Relaxed structures from a DFT study of an adatom of F on free-standing monolayer SnSe (puckered)

They can include metastable forms and reference structures, such as a clean host or a free molecule. Learned potentials proposed many of the starting structures, and made any amorphous part.

A slab (FSe50Sn50, net moment 1 μB), relaxed in HSE06:
101
Lattice="20.9809 0 0 0 22.5508 0 0 0 19" pbc="T T F"
Se 18.883 20.722 7.063
Sn 16.799 22.547 7.075
Sn 20.967 22.547 7.074
Sn 4.194 0.019 7.218
Sn 12.592 0.019 7.218
Sn 16.79 4.544 7.23
Sn 20.976 4.544 7.23
Sn 8.393 0.032 7.251
Sn 4.189 4.548 7.27
Sn 8.393 4.549 7.267
Sn 12.597 4.548 7.27
Sn 0.002 9.064 7.289
Sn 4.197 9.063 7.304
Sn 8.393 9.058 7.332
Sn 12.588 9.063 7.305
Sn 16.783 9.064 7.29
Sn 0.003 13.564 7.295
Sn 4.196 13.576 7.322
Sn 8.393 13.584 7.326
Sn 12.59 13.576 7.323
Sn 16.782 13.564 7.296
Sn 4.186 18.074 7.271
Sn 8.393 18.058 7.28
Sn 12.599 18.074 7.272
Sn 16.81 18.101 7.255
Sn 20.956 18.1 7.254
Se 2.095 2.673 7.41
Se 6.292 2.674 7.434
Se 10.493 2.674 7.435
Se 14.691 2.673 7.411
Se 18.883 2.667 7.393
Se 2.102 20.686 7.385
Se 6.294 20.707 7.443
Se 10.491 20.707 7.443
Se 14.684 20.685 7.385
Se 2.104 7.19 7.472
Se 6.297 7.179 7.492
Se 10.488 7.179 7.492
Se 14.682 7.19 7.472
Se 18.883 7.193 7.459
Se 2.106 11.691 7.5
Se 6.292 11.704 7.516
Se 10.493 11.705 7.516
Se 14.679 11.691 7.5
Se 18.883 11.691 7.489
Se 2.074 16.219 7.485
Se 6.292 16.191 7.491
Se 10.494 16.191 7.491
Se 14.712 16.22 7.486
Se 18.883 16.201 7.462
Se 16.855 0.297 9.768
Se 20.911 0.298 9.767
Se 4.175 0.412 9.884
Se 8.393 0.42 9.913
Se 12.611 0.412 9.885
Se 4.173 4.888 9.943
Se 8.393 4.897 9.942
Se 12.612 4.888 9.943
Se 16.793 4.904 9.899
Se 20.973 4.904 9.899
Se 4.181 18.475 9.93
Se 8.393 18.469 9.94
Se 12.605 18.475 9.931
Se 16.838 18.532 9.931
Se 20.929 18.532 9.929
Se -0.001 9.428 9.957
Se 4.197 9.428 9.972
Se 8.393 9.432 9.998
Se 12.588 9.427 9.973
Se 16.787 9.428 9.957
Se 16.787 13.95 9.959
Se -0.001 13.95 9.959
Se 4.178 13.973 9.987
Se 8.393 13.966 9.99
Se 12.607 13.973 9.988
Sn 18.884 20.362 9.975
Sn 2.046 2.228 10.058
Sn 14.739 2.228 10.059
Sn 18.883 2.206 10.051
Sn 6.287 2.289 10.096
Sn 10.498 2.289 10.096
Sn 2.078 6.773 10.132
Sn 6.279 6.763 10.149
Sn 10.506 6.763 10.149
Sn 14.707 6.773 10.132
Sn 18.883 6.775 10.119
Sn 2.088 15.835 10.149
Sn 14.698 15.835 10.149
Sn 18.883 15.828 10.135
Sn 6.287 20.338 10.112
Sn 10.499 20.338 10.112
Sn 2.088 20.383 10.071
Sn 14.698 20.383 10.072
Sn 2.095 11.298 10.163
Sn 6.291 11.303 10.177
Sn 10.494 11.303 10.178
Sn 14.691 11.298 10.164
Sn 18.883 11.303 10.154
Sn 6.291 15.843 10.159
Sn 10.494 15.843 10.16
F 18.886 20.548 11.937

A slab (FSe50Sn50, net moment 1 μB), relaxed in HSE06:
101
Lattice="20.9809 0 0 0 22.5508 0 0 0 19" pbc="T T F"
F 0.002 21.707 6.794
Sn 0.001 22.401 8.648
Sn 4.184 0.011 9.217
Sn 8.392 0.034 9.25
Sn 12.592 0.034 9.249
Sn 16.8 0.011 9.215
Sn 0.002 18.074 9.203
Sn 4.192 18.075 9.24
Sn 16.793 18.075 9.239
Sn 0.001 4.494 9.271
Sn 4.151 4.52 9.292
Sn 16.833 4.52 9.292
Sn 8.379 4.554 9.311
Sn 12.605 4.554 9.311
Sn 0.002 9.059 9.35
Sn 0.002 13.567 9.32
Sn 4.203 13.567 9.337
Sn 16.781 13.567 9.337
Sn 8.393 18.056 9.283
Sn 12.592 18.056 9.283
Se 2.139 20.629 9.275
Se 18.845 20.629 9.274
Se 2.094 2.633 9.408
Se 18.89 2.632 9.409
Se 6.284 2.663 9.425
Se 10.492 2.684 9.439
Se 14.7 2.663 9.425
Sn 4.194 9.063 9.359
Sn 8.393 9.067 9.379
Sn 12.591 9.067 9.379
Sn 16.79 9.062 9.359
Sn 8.393 13.575 9.37
Sn 12.591 13.574 9.37
Se 2.104 16.182 9.424
Se 18.88 16.182 9.424
Se 6.306 20.698 9.393
Se 10.492 20.706 9.424
Se 14.678 20.698 9.393
Se 2.1 7.182 9.497
Se 6.3 7.187 9.504
Se 10.492 7.171 9.512
Se 14.684 7.186 9.504
Se 18.885 7.182 9.497
Se 2.105 11.684 9.503
Se 6.302 11.68 9.525
Se 10.492 11.684 9.536
Se 14.682 11.68 9.525
Se 18.88 11.684 9.503
Se 6.312 16.172 9.461
Se 10.492 16.174 9.473
Se 14.672 16.171 9.461
Se 4.17 0.352 11.909
Se 8.384 0.406 11.924
Se 12.599 0.406 11.924
Se 16.814 0.352 11.908
Se 0.001 18.479 11.875
Se 4.175 18.472 11.909
Se 8.391 18.455 11.949
Se 12.593 18.455 11.949
Se 16.809 18.472 11.908
Sn 2.028 20.436 11.944
Sn 18.956 20.436 11.943
Se 0.002 4.869 11.955
Se 4.191 4.897 11.971
Se 8.381 4.891 11.987
Se 12.603 4.891 11.987
Se 16.792 4.897 11.971
Se 0.002 9.439 12.013
Se 4.192 9.433 12.024
Se 8.395 9.431 12.044
Se 12.589 9.431 12.044
Se 16.792 9.432 12.025
Se 0.002 13.97 11.976
Se 4.189 13.968 11.995
Se 8.388 13.962 12.031
Se 12.596 13.962 12.031
Se 16.795 13.968 11.995
Sn 2.013 2.175 12.081
Sn 18.971 2.175 12.082
Sn 6.263 2.261 12.08
Sn 10.492 2.283 12.098
Sn 14.722 2.261 12.079
Sn 10.492 15.839 12.15
Sn 2.098 15.866 12.1
Sn 6.279 15.864 12.131
Sn 14.705 15.864 12.131
Sn 18.887 15.866 12.1
Sn 6.263 20.331 12.06
Sn 10.492 20.338 12.087
Sn 14.721 20.331 12.06
Se 0.002 0.323 12.183
Sn 2.09 6.751 12.159
Sn 6.271 6.773 12.166
Sn 10.492 6.763 12.172
Sn 14.713 6.773 12.166
Sn 18.894 6.751 12.159
Sn 2.095 11.318 12.177
Sn 6.294 11.309 12.197
Sn 10.492 11.319 12.206
Sn 14.69 11.308 12.197
Sn 18.889 11.318 12.177

A slab (FSe50Sn50, charge -1), relaxed in r2SCAN+rVV10:
101
Lattice="20.8404 0 0 0 22.4615 0 0 0 19" pbc="T T F"
Sn 8.31 0.016 6.904
Sn 12.505 0.027 6.898
Sn 16.699 0.016 6.899
Sn 0.07 0.123 6.945
Se 2.083 2.557 6.908
Sn 0.085 4.406 6.853
Sn 4.081 4.408 6.858
Sn 8.305 4.504 6.893
Sn 12.503 4.525 6.885
Sn 16.701 4.504 6.886
Sn 0.007 8.99 6.874
Sn 4.16 8.99 6.876
Sn 8.318 9.017 6.878
Sn 12.504 9.011 6.877
Sn 16.69 9.017 6.875
Sn 0.004 13.526 6.887
Sn 4.164 13.526 6.889
Sn 8.334 13.523 6.882
Sn 12.504 13.535 6.877
Sn 16.674 13.523 6.88
Sn 0 18.045 6.915
Sn 4.17 18.044 6.915
Sn 8.323 18.034 6.897
Sn 12.504 18.008 6.889
Sn 16.686 18.035 6.894
Sn 4.104 0.123 6.961
Se 6.247 2.611 7.142
Se 18.757 2.614 7.139
Se 10.419 2.665 7.141
Se 14.589 2.665 7.14
Se 2.083 7.125 7.116
Se 6.256 7.156 7.119
Se 10.414 7.152 7.128
Se 14.594 7.153 7.128
Se 18.751 7.157 7.119
Se 2.084 11.661 7.13
Se 6.247 11.659 7.129
Se 10.421 11.665 7.127
Se 14.586 11.665 7.126
Se 18.762 11.66 7.128
Se 10.415 16.148 7.134
Se 14.593 16.148 7.132
Se 2.084 16.167 7.149
Se 6.245 16.16 7.144
Se 18.765 16.161 7.142
Se 6.249 20.633 7.168
Se 10.427 20.623 7.153
Se 14.582 20.623 7.153
Se 18.759 20.632 7.162
Se 2.086 20.651 7.166
Se 0.001 4.865 9.532
Se 4.164 4.863 9.538
Se 8.326 4.899 9.55
Se 12.505 4.922 9.546
Se 16.684 4.899 9.543
Se 0.002 9.397 9.536
Se 4.165 9.396 9.538
Se 8.338 9.413 9.538
Se 12.504 9.406 9.535
Se 16.67 9.414 9.536
Se 0.002 13.906 9.55
Se 8.33 13.9 9.544
Se 12.504 13.905 9.539
Se 16.679 13.901 9.542
Se 4.198 0.345 9.634
Se 20.812 0.344 9.617
Se 8.345 0.412 9.567
Se 12.505 0.419 9.557
Se 16.666 0.413 9.563
Se 4.166 13.906 9.551
Se 0.001 18.396 9.579
Se 4.168 18.397 9.58
Se 8.348 18.374 9.559
Se 12.505 18.373 9.556
Se 16.661 18.374 9.557
Sn 6.231 2.263 9.815
Sn 10.415 2.28 9.804
Sn 14.596 2.281 9.803
Sn 18.782 2.261 9.811
Sn 2.082 6.694 9.787
Sn 6.197 6.732 9.782
Sn 18.811 6.733 9.782
Sn 10.404 6.771 9.79
Sn 14.606 6.771 9.789
Sn 2.083 11.254 9.79
Sn 6.245 11.26 9.79
Sn 10.417 11.274 9.788
Sn 14.591 11.274 9.787
Sn 18.762 11.262 9.789
Sn 2.084 15.775 9.808
Sn 6.249 15.772 9.805
Sn 10.416 15.769 9.796
Sn 14.593 15.77 9.794
Sn 18.759 15.772 9.803
Sn 10.418 20.241 9.813
Sn 14.591 20.24 9.813
Sn 2.084 20.289 9.842
Sn 6.247 20.262 9.832
Sn 18.761 20.262 9.827
Sn 2.082 2.019 10.406
F 2.072 1.045 12.147

A slab (FSe50Sn50, charge -2, net moment 1 μB), relaxed in r2SCAN+rVV10:
101
Lattice="20.8404 0 0 0 22.4615 0 0 0 19" pbc="T T F"
Sn 8.336 0.031 6.846
Sn 4.123 4.532 6.833
Sn 8.335 4.517 6.825
Sn 12.548 4.533 6.834
Sn 16.692 4.521 6.847
Sn 20.818 4.52 6.846
Sn 4.141 9.043 6.844
Sn 12.53 9.043 6.845
Sn 8.336 9.05 6.837
Sn 16.774 22.402 6.845
Sn 20.735 22.401 6.845
Sn 4.116 0.015 6.861
Sn 12.555 0.017 6.862
Sn 16.692 9.063 6.868
Sn 20.818 9.063 6.867
Sn 8.336 13.515 6.861
Sn 4.128 13.561 6.877
Sn 12.544 13.562 6.877
Sn 16.688 13.583 6.912
Sn 20.823 13.582 6.911
Sn 4.118 17.995 6.885
Sn 8.336 17.994 6.87
Sn 12.554 17.995 6.886
Se 18.755 20.51 6.852
Sn 16.758 18.121 6.964
Sn 20.753 18.12 6.964
Se 18.755 2.612 7.074
Se 2.076 2.652 7.065
Se 6.238 2.661 7.054
Se 10.432 2.661 7.055
Se 14.594 2.651 7.066
Se 2.065 7.157 7.07
Se 6.245 7.179 7.051
Se 10.426 7.178 7.052
Se 14.606 7.157 7.07
Se 18.755 7.153 7.081
Se 2.064 11.666 7.101
Se 6.24 11.658 7.074
Se 10.432 11.657 7.074
Se 14.606 11.666 7.101
Se 18.755 11.658 7.116
Se 2.073 16.127 7.137
Se 6.253 16.133 7.107
Se 10.419 16.133 7.107
Se 14.598 16.127 7.137
Se 2.07 20.571 7.11
Se 6.245 20.633 7.084
Se 10.425 20.633 7.084
Se 14.601 20.571 7.111
Se 18.755 16.142 7.15
Se 0.001 0.377 9.519
Se 4.169 0.407 9.513
Se 8.335 0.415 9.505
Se 12.501 0.408 9.514
Se 16.67 0.377 9.52
Se 0.003 4.906 9.505
Se 4.177 4.907 9.492
Se 8.335 4.901 9.481
Se 12.494 4.908 9.493
Se 16.669 4.906 9.505
Se 0.002 9.41 9.529
Se 4.168 9.393 9.506
Se 8.335 9.384 9.5
Se 12.502 9.393 9.506
Se 16.669 9.41 9.53
Se 4.19 13.869 9.54
Se 8.335 13.856 9.529
Se 12.48 13.869 9.541
Se 4.188 18.373 9.547
Se 8.335 18.376 9.528
Se 12.483 18.373 9.548
Se 0.007 13.903 9.575
Se 16.664 13.903 9.575
Se 0.029 18.325 9.635
Se 16.642 18.325 9.636
Sn 18.756 2.211 9.745
Sn 2.052 2.253 9.729
Sn 6.251 2.313 9.716
Sn 10.418 2.313 9.717
Sn 14.619 2.253 9.73
Sn 2.101 6.778 9.729
Sn 6.258 6.807 9.709
Sn 10.412 6.807 9.71
Sn 14.571 6.778 9.73
Sn 18.756 6.76 9.74
Sn 6.264 11.298 9.731
Sn 10.406 11.298 9.731
Sn 6.262 20.281 9.746
Sn 10.408 20.281 9.746
Sn 2.102 11.283 9.757
Sn 14.569 11.283 9.757
Sn 18.756 11.277 9.772
Sn 2.106 15.778 9.797
Sn 6.264 15.773 9.764
Sn 10.405 15.772 9.764
Sn 14.565 15.777 9.798
Sn 18.756 15.787 9.821
Sn 2.085 20.241 9.78
Sn 14.586 20.241 9.782
Sn 18.756 20.035 10.351
F 18.756 19.207 12.175

A slab (FSe50Sn50, charge +1), relaxed in HSE06:
101
Lattice="20.9809 0 0 0 22.5508 0 0 0 19" pbc="T T F"
Sn 4.235 0.043 7.442
Sn 12.55 0.042 7.442
Sn 0.107 0.17 7.431
Sn 16.678 0.169 7.431
Sn 4.212 4.548 7.44
Sn 12.573 4.548 7.44
Sn -0.001 4.558 7.447
Sn 16.786 4.558 7.447
Sn 0.043 18.011 7.44
Sn 16.741 18.011 7.441
Sn 8.392 0.03 7.454
Sn 8.393 4.531 7.458
Sn 0.004 9.031 7.454
Sn 4.206 9.035 7.461
Sn 8.392 9.034 7.456
Sn 12.579 9.035 7.461
Sn 16.781 9.031 7.454
Sn 0.008 13.511 7.462
Sn 4.21 13.542 7.477
Sn 12.575 13.542 7.477
Sn 16.776 13.511 7.463
Sn 8.392 13.587 7.498
Sn 4.212 18.111 7.502
Sn 8.392 18.074 7.481
Sn 12.573 18.111 7.502
Se 2.097 20.744 7.648
Se 14.687 20.744 7.648
Se 18.884 20.846 7.648
Se 2.105 2.669 7.654
Se 6.29 2.655 7.653
Se 10.495 2.655 7.653
Se 14.68 2.668 7.653
Se 18.883 2.689 7.662
Se 2.111 7.173 7.661
Se 6.309 7.158 7.662
Se 10.475 7.157 7.662
Se 14.674 7.173 7.661
Se 18.883 7.157 7.659
Se 2.112 11.66 7.676
Se 6.303 11.704 7.696
Se 10.481 11.704 7.696
Se 14.672 11.659 7.676
Se 18.883 11.663 7.676
Se 2.095 16.205 7.716
Se 6.272 16.214 7.701
Se 10.512 16.214 7.701
Se 14.689 16.205 7.716
Se 18.883 16.192 7.691
Se 6.306 20.698 7.676
Se 10.479 20.697 7.676
Sn 18.882 19.853 9.964
Se 4.189 0.397 10.118
Se 8.392 0.43 10.122
Se 12.596 0.396 10.118
Se 0.03 0.451 10.074
Se 16.755 0.451 10.074
Se 0.009 4.912 10.118
Se 4.204 4.917 10.106
Se 8.392 4.883 10.133
Se 12.581 4.916 10.106
Se 16.777 4.912 10.117
Se 0.005 9.399 10.125
Se 4.217 9.409 10.133
Se 8.392 9.416 10.126
Se 12.568 9.408 10.133
Se 16.78 9.398 10.126
Se 0.009 13.892 10.137
Se 16.776 13.892 10.137
Se 8.392 18.44 10.15
Se 4.195 13.933 10.153
Se 12.588 13.932 10.154
Se 8.392 13.979 10.168
Se 0.021 18.464 10.171
Se 4.173 18.525 10.162
Se 12.611 18.524 10.162
Se 16.764 18.463 10.172
Sn 2.088 2.313 10.333
Sn 6.307 2.302 10.322
Sn 10.478 2.302 10.322
Sn 14.697 2.312 10.333
Sn 18.883 2.283 10.331
Sn 2.103 6.785 10.332
Sn 6.295 6.775 10.333
Sn 10.49 6.775 10.333
Sn 14.682 6.785 10.332
Sn 18.883 6.78 10.33
Sn 2.106 11.263 10.345
Sn 14.679 11.262 10.345
Sn 18.883 11.255 10.346
Sn 2.193 20.532 10.324
Sn 14.591 20.532 10.324
Sn 6.303 11.278 10.36
Sn 10.482 11.278 10.361
Sn 2.121 15.736 10.375
Sn 14.663 15.735 10.376
Sn 18.883 15.72 10.36
Sn 6.301 15.844 10.367
Sn 10.483 15.844 10.367
Sn 6.309 20.341 10.353
Sn 10.475 20.341 10.353
F 18.884 20.903 11.569

A slab (FSe50Sn50, charge +1), relaxed in HSE06:
101
Lattice="20.9809 0 0 0 22.5508 0 0 0 19" pbc="T T F"
Sn 4.235 0.047 7.444
Sn 12.548 0.049 7.444
Sn 0.111 0.176 7.434
Sn 16.672 0.18 7.434
Sn 4.212 4.556 7.444
Sn 12.571 4.557 7.444
Sn 0.042 18.019 7.449
Sn 16.742 18.019 7.447
Sn 8.392 0.037 7.456
Sn 8.391 4.539 7.461
Sn 16.788 4.564 7.451
Sn 20.978 4.564 7.45
Sn 0.004 9.038 7.46
Sn 4.205 9.042 7.464
Sn 8.392 9.043 7.46
Sn 12.58 9.041 7.464
Sn 16.781 9.038 7.459
Sn 0.008 13.519 7.469
Sn 4.209 13.549 7.483
Sn 12.576 13.548 7.482
Sn 16.777 13.518 7.468
Sn 8.393 13.592 7.501
Sn 4.212 18.115 7.505
Sn 8.393 18.078 7.484
Sn 12.573 18.115 7.505
Se 18.882 20.858 7.648
Se 2.104 2.676 7.657
Se 6.289 2.662 7.655
Se 10.494 2.663 7.654
Se 14.68 2.677 7.657
Se 18.883 2.694 7.665
Se 2.109 7.179 7.665
Se 6.308 7.165 7.664
Se 10.475 7.164 7.663
Se 14.676 7.178 7.664
Se 18.883 7.163 7.664
Se 2.112 11.667 7.68
Se 6.302 11.71 7.698
Se 10.483 11.709 7.697
Se 14.673 11.666 7.679
Se 18.883 11.669 7.681
Se 2.094 16.212 7.717
Se 6.275 16.218 7.702
Se 10.511 16.219 7.703
Se 14.691 16.212 7.718
Se 18.883 16.199 7.696
Se 2.099 20.747 7.65
Se 6.306 20.705 7.677
Se 10.478 20.705 7.677
Se 14.685 20.75 7.65
Sn 18.883 19.867 9.965
Se 4.187 0.402 10.12
Se 8.391 0.437 10.124
Se 12.595 0.404 10.121
Se 0.031 0.453 10.079
Se 16.753 0.456 10.079
Se 0.007 4.917 10.121
Se 4.203 4.922 10.109
Se 8.391 4.889 10.135
Se 12.58 4.922 10.11
Se 16.777 4.916 10.121
Se 0.005 9.404 10.132
Se 4.216 9.414 10.136
Se 8.392 9.423 10.131
Se 12.569 9.413 10.136
Se 16.78 9.405 10.131
Se 0.01 13.899 10.143
Se 16.775 13.897 10.143
Se 4.196 13.941 10.159
Se 12.59 13.94 10.158
Se 8.393 13.983 10.171
Se 8.393 18.447 10.152
Se 0.016 18.472 10.18
Se 4.176 18.527 10.165
Se 12.61 18.529 10.165
Se 16.768 18.474 10.179
Sn 2.088 2.318 10.337
Sn 6.306 2.308 10.324
Sn 10.476 2.309 10.323
Sn 14.695 2.32 10.337
Sn 18.883 2.286 10.334
Sn 2.102 6.79 10.335
Sn 6.294 6.782 10.334
Sn 10.489 6.782 10.334
Sn 14.683 6.79 10.335
Sn 18.883 6.786 10.334
Sn 2.106 11.269 10.348
Sn 14.679 11.269 10.348
Sn 2.194 20.534 10.327
Sn 14.59 20.536 10.327
Sn 6.302 11.285 10.362
Sn 10.483 11.284 10.362
Sn 18.883 11.262 10.351
Sn 2.121 15.744 10.377
Sn 14.664 15.742 10.378
Sn 18.882 15.726 10.365
Sn 10.483 15.849 10.37
Sn 6.303 15.85 10.369
Sn 6.31 20.347 10.354
Sn 10.476 20.348 10.354
F 18.883 20.924 11.566

A slab (FSe50Sn50, net moment 1 μB), relaxed in HSE06:
101
Lattice="20.9809 0 0 0 22.5508 0 0 0 19" pbc="T T F"
Sn 16.798 0.012 7.081
Sn 20.969 0.012 7.08
Se 18.884 20.744 7.06
Sn 4.192 0.029 7.233
Sn 12.593 0.029 7.233
Sn 8.393 0.043 7.27
Sn 4.189 4.56 7.298
Sn 8.393 4.563 7.294
Sn 12.597 4.56 7.298
Sn 16.79 4.557 7.25
Sn 20.976 4.558 7.25
Sn 0.003 9.075 7.318
Sn 4.198 9.076 7.337
Sn 12.588 9.076 7.337
Sn 16.782 9.075 7.318
Sn 0.002 13.577 7.32
Sn 16.783 13.577 7.32
Sn 4.187 18.083 7.289
Sn 8.393 18.066 7.299
Sn 12.598 18.083 7.289
Sn 16.809 18.114 7.275
Sn 20.957 18.114 7.275
Se 2.093 2.684 7.437
Se 14.692 2.684 7.437
Se 18.883 2.681 7.418
Sn 8.393 9.071 7.369
Sn 4.196 13.585 7.35
Sn 8.393 13.594 7.355
Sn 12.59 13.585 7.35
Se 2.103 20.7 7.407
Se 14.683 20.7 7.407
Se 6.294 2.69 7.46
Se 10.492 2.689 7.46
Se 2.105 7.202 7.503
Se 6.296 7.191 7.529
Se 10.489 7.191 7.529
Se 14.681 7.202 7.503
Se 18.883 7.202 7.484
Se 2.105 11.702 7.529
Se 6.293 11.713 7.549
Se 10.493 11.714 7.549
Se 14.68 11.702 7.529
Se 18.883 11.703 7.515
Se 2.075 16.231 7.503
Se 6.293 16.2 7.513
Se 10.493 16.2 7.514
Se 14.711 16.231 7.504
Se 18.883 16.214 7.484
Se 6.295 20.718 7.46
Se 10.491 20.718 7.46
Se 16.862 0.305 9.777
Se 20.905 0.305 9.777
Se 4.176 0.422 9.901
Se 8.393 0.43 9.933
Se 12.609 0.422 9.901
Se 16.793 4.912 9.92
Se 20.973 4.912 9.92
Se 4.181 18.486 9.948
Se 12.605 18.486 9.948
Se 16.84 18.551 9.949
Se 20.927 18.551 9.948
Se 4.172 4.895 9.972
Se 8.393 4.91 9.97
Se 12.614 4.895 9.972
Se 4.195 9.441 10.005
Se 8.393 9.443 10.035
Se 12.59 9.441 10.005
Se 16.788 9.44 9.986
Se 20.979 9.44 9.986
Se 4.177 13.988 10.014
Se 8.393 13.979 10.018
Se 12.608 13.988 10.014
Se 16.788 13.968 9.983
Se 20.978 13.968 9.983
Se 8.393 18.48 9.959
Sn 18.883 20.396 9.98
Sn 2.044 2.231 10.081
Sn 14.742 2.231 10.082
Sn 18.883 2.215 10.074
Sn 6.287 2.296 10.12
Sn 10.499 2.296 10.12
Sn 18.883 6.783 10.144
Sn 6.286 20.349 10.129
Sn 10.499 20.349 10.129
Sn 2.086 20.39 10.094
Sn 14.7 20.39 10.095
Sn 2.077 6.781 10.161
Sn 6.279 6.772 10.183
Sn 10.507 6.771 10.184
Sn 14.709 6.781 10.162
Sn 2.093 11.312 10.193
Sn 6.29 11.316 10.211
Sn 10.495 11.316 10.211
Sn 14.693 11.312 10.193
Sn 18.883 11.316 10.181
Sn 18.883 15.848 10.158
Sn 2.086 15.853 10.169
Sn 6.291 15.857 10.184
Sn 10.495 15.857 10.184
Sn 14.7 15.853 10.169
F 18.885 20.591 11.94

A slab (FSe50Sn50, charge -1), relaxed in HSE06:
101
Lattice="20.9809 0 0 0 22.5508 0 0 0 19" pbc="T T F"
Se 18.883 20.629 6.818
Sn 4.165 0.018 6.904
Sn 8.392 0.048 6.9
Sn 12.619 0.018 6.904
Sn 8.392 4.546 6.881
Sn 16.793 4.521 6.877
Sn 20.973 4.521 6.877
Sn 4.177 4.555 6.884
Sn 12.608 4.555 6.884
Sn 4.193 9.078 6.887
Sn 8.392 9.095 6.889
Sn 12.592 9.078 6.887
Sn 16.79 9.084 6.895
Sn 20.976 9.084 6.895
Sn 0 13.624 6.933
Sn 4.18 13.616 6.915
Sn 8.392 13.577 6.903
Sn 12.604 13.616 6.915
Sn 16.784 13.624 6.933
Sn 4.171 18.068 6.92
Sn 8.392 18.078 6.915
Sn 12.614 18.068 6.92
Sn 16.869 22.474 6.861
Sn 20.897 22.474 6.861
Sn 16.855 18.185 6.997
Sn 20.911 18.184 6.996
Se 18.883 2.645 7.063
Se 2.102 2.686 7.065
Se 6.287 2.68 7.067
Se 10.498 2.68 7.067
Se 14.682 2.686 7.064
Se 2.089 7.205 7.064
Se 6.294 7.213 7.061
Se 10.49 7.213 7.061
Se 14.696 7.205 7.064
Se 18.883 7.211 7.068
Se 2.088 11.731 7.087
Se 6.286 11.71 7.071
Se 10.498 11.71 7.071
Se 14.696 11.731 7.087
Se 18.883 11.736 7.094
Se 2.096 16.218 7.116
Se 6.304 16.203 7.102
Se 10.481 16.203 7.102
Se 14.689 16.218 7.116
Se 18.883 16.239 7.133
Se 2.097 20.668 7.101
Se 6.294 20.728 7.089
Se 10.491 20.728 7.089
Se 14.688 20.668 7.101
Se 16.789 0.385 9.542
Se 20.976 0.384 9.542
Se 8.392 4.944 9.538
Se 16.79 4.933 9.536
Se 20.976 4.933 9.537
Se 4.196 4.952 9.544
Se 12.588 4.952 9.544
Se 4.187 9.451 9.548
Se 12.598 9.45 9.548
Se 4.186 0.425 9.558
Se 8.392 0.446 9.559
Se 12.598 0.425 9.558
Se 8.392 9.456 9.55
Se 16.787 9.46 9.557
Se 20.978 9.46 9.557
Se 4.21 13.946 9.578
Se 8.392 13.935 9.57
Se 12.575 13.946 9.578
Se 0.003 13.968 9.598
Se 16.782 13.969 9.598
Se 4.212 18.461 9.585
Se 8.392 18.477 9.573
Se 12.573 18.461 9.584
Sn 18.883 2.229 9.732
Sn 2.045 2.262 9.728
Sn 6.277 2.306 9.73
Sn 10.507 2.306 9.73
Sn 14.74 2.263 9.728
Sn 2.089 6.808 9.724
Sn 6.291 6.822 9.721
Sn 10.493 6.822 9.721
Sn 14.696 6.808 9.724
Sn 18.883 6.8 9.727
Sn 2.096 11.333 9.745
Sn 6.288 11.332 9.731
Sn 10.497 11.332 9.731
Sn 14.689 11.333 9.745
Sn 18.883 11.339 9.75
Se 0.034 18.403 9.669
Se 16.751 18.403 9.67
Sn 6.295 15.815 9.761
Sn 10.489 15.815 9.761
Sn 2.093 15.852 9.778
Sn 14.691 15.852 9.778
Sn 18.883 15.86 9.8
Sn 2.085 20.317 9.774
Sn 6.291 20.346 9.751
Sn 10.494 20.346 9.751
Sn 14.699 20.318 9.774
Sn 18.883 20.176 10.307
F 18.885 19.5 12.182

A slab (FSe50Sn50, charge -1), relaxed in HSE06:
101
Lattice="20.9809 0 0 0 22.5508 0 0 0 19" pbc="T T F"
Se 2.098 2.573 6.818
Sn 0.086 4.417 6.848
Sn 4.11 4.417 6.847
Sn 8.366 0.013 6.917
Sn 12.588 0.023 6.911
Sn 16.811 0.013 6.917
Sn 8.359 4.51 6.894
Sn 12.588 4.541 6.892
Sn 16.818 4.51 6.894
Sn 0.007 9.017 6.861
Sn 4.189 9.017 6.861
Sn 8.373 9.049 6.869
Sn 12.589 9.037 6.867
Sn 16.804 9.049 6.869
Sn 0.005 13.581 6.884
Sn 4.191 13.581 6.884
Sn 8.391 13.574 6.875
Sn 12.589 13.591 6.875
Sn 16.786 13.574 6.875
Sn -0.001 18.118 6.927
Sn 4.197 18.119 6.927
Sn 8.377 18.112 6.908
Sn 12.589 18.074 6.897
Sn 16.8 18.112 6.909
Sn 0.071 0.124 6.987
Sn 4.125 0.125 6.987
Se 2.098 7.143 7.048
Se 6.286 11.701 7.05
Se 10.492 11.707 7.047
Se 14.685 11.707 7.047
Se 18.891 11.701 7.05
Se 6.289 2.609 7.093
Se 18.888 2.609 7.093
Se 10.489 2.67 7.081
Se 14.688 2.67 7.081
Se 6.3 7.182 7.051
Se 10.482 7.172 7.053
Se 14.695 7.172 7.053
Se 18.877 7.182 7.051
Se 2.098 11.707 7.054
Se 2.098 16.232 7.086
Se 6.286 16.226 7.079
Se 10.484 16.207 7.063
Se 14.694 16.208 7.063
Se 18.891 16.226 7.079
Se 2.098 20.73 7.128
Se 6.292 20.713 7.115
Se 10.499 20.7 7.099
Se 14.678 20.7 7.099
Se 18.885 20.713 7.115
Se 0.004 4.887 9.526
Se 4.192 4.887 9.526
Se 8.38 4.919 9.547
Se 12.588 4.941 9.55
Se 16.797 4.919 9.547
Se 0.004 9.429 9.521
Se 4.192 9.429 9.521
Se 8.394 9.447 9.528
Se 12.589 9.435 9.523
Se 16.783 9.447 9.528
Se 8.385 13.943 9.537
Se 12.589 13.949 9.537
Se 16.792 13.943 9.537
Se 0.002 13.953 9.547
Se 4.194 13.953 9.546
Se 8.405 0.409 9.581
Se 12.588 0.423 9.569
Se 16.771 0.409 9.581
Se 8.407 18.439 9.572
Se 12.589 18.43 9.566
Se 16.771 18.439 9.572
Se 4.199 18.461 9.593
Se 20.978 18.461 9.593
Se 4.229 0.343 9.66
Se 20.948 0.343 9.66
Sn 10.487 2.292 9.744
Sn 14.69 2.292 9.744
Sn 2.098 6.73 9.718
Sn 6.24 6.761 9.715
Sn 10.472 6.801 9.716
Sn 14.705 6.801 9.716
Sn 18.937 6.761 9.715
Sn 2.098 11.295 9.712
Sn 6.286 11.304 9.71
Sn 10.489 11.316 9.707
Sn 14.688 11.316 9.707
Sn 18.891 11.304 9.71
Sn 2.098 15.831 9.742
Sn 6.293 15.826 9.736
Sn 10.485 15.825 9.722
Sn 14.692 15.825 9.722
Sn 18.884 15.826 9.737
Sn 6.279 2.263 9.766
Sn 18.898 2.263 9.766
Sn 6.29 20.343 9.776
Sn 10.491 20.309 9.757
Sn 14.686 20.309 9.757
Sn 18.887 20.343 9.776
Sn 2.098 20.353 9.796
Sn 2.098 2.097 10.323
F 2.098 1.379 12.182
